Q: What does DFT-r2SCAN give for interfacial Mg at coincident Mo(001)/TiN(001) (solute replacing Mo, d = 3.0 Å from the interface plane, solute density 1/0.79 nm⁻², coincidence cell 8:9, twist 45°, ε(TiN) = -0.7%, -0.7%) (remark: not checked against measurements; an idealized interface, with no sites tried inside the TiN)?
A: The E_seg relative to a substitutional site in bulk Mo (negative if bound) is -0.14 eV.

Q: What does r²SCAN with semicore states give for a Zn atom (bonded to 5 O at 1.97 to 2.48 Å) in amorphous gallium zinc oxide with an atomic Ga:Zn ratio of 1:1 (quenched, defect-free, sample ID 7) (remark: such values missed their lab check; a learned potential made the glass; the sign means little, as η is near 1)?
A: The ⁶⁷Zn quadrupolar coupling constant C_Q is 14.9 MHz.

Q: What does DLPNO-CCSD(T)/CBS//B3LYP-D4 plus ωB97M-V/SMD solvation give for SiH3-SiH3 as a silicon cluster model, Si-Si bond oxidized by HO2⁻(aq) (1 explicit waters beyond the reactants, c(etchant) = 1 mol/L, multistep oxidation) (remark: this method missed its lab check; in ωB97M-V/SMD it lies below a neighboring minimum, so is no barrier from that side; with so few waters the separated reactants lie too high, so the etchant seems too reactive)?
A: The ΔG_TS1 relative to the sum of the isolated reactants (Si–O bond making, T = 25 °C) is 29.8 kJ/mol.

Q: What does binary-encounter-Bethe (BEB) theory on G0W0 levels//ωB97X-D3(BJ) give for gaseous Si(NEt2)(OMe)3 (name: (diethylamino)trimethoxysilane) (remark: not checked against measurements)?
A: The electron kinetic energy at the ionisation cross-section peak (E_peak) is 78 eV.

Task: estimate the DFT-HSE06 result for Sb on Hf's site in free-standing monolayer 1T-HfS2 (remark: such sites, shapes and spins missed their lab check).
Answer: overall spin moment when the charge is -1 0.0 Bohr magnetons, dNN(Sb–S), q = -1 2.67 Å and Bader charge of the Sb atom in charge state -1 1.41 e

Q: What does transition-state theory with Eckart tunneling on ωB97M-V//ωB97X-D3(BJ) give for the gas-phase addition pathway from WOCl4 + HBr to W(OH)BrCl4 (remark: not checked against measurements; may be far slower at low pressure)?
A: The log10 k_HPL at 100 °C (k in cm³/molecule/s) is -26.7, the log10 k_HPL at 200 °C (k in cm³/molecule/s) is -24.0, the log10 k_HPL at 300 °C (k in cm³/molecule/s) is -22.1 and the log10 k_HPL at 400 °C (k in cm³/molecule/s) is -20.8.

Task: estimate the r²SCAN ΔSCF on r²SCAN+rVV10 geometries result for a C atom (in a molecule with no bond to the surface; bonded to 3 H and C; one of 3 alike) of intact adsorbed (3-aminopropyl)triethoxysilane on low-cristobalite SiO2 (101) facet terminated by single silanols at 4.9/nm² (θ = 0.61 nm⁻²) (remark: not checked against measurements).
Answer: core-level C 1s binding-energy shift (relative to C bonded to 3 H and C in gaseous APTES) -0.11 eV

Q: What does binary-encounter-Bethe (BEB) theory on Hartree-Fock orbitals with an ωB97M-V threshold give for gaseous Si(tBu)F3 (name: (tert-butyl)trifluorosilane) (remark: this method missed its lab check)?
A: The maximum of the total ionization cross section σ_ion(E) for electron collisions is 14.6 Å².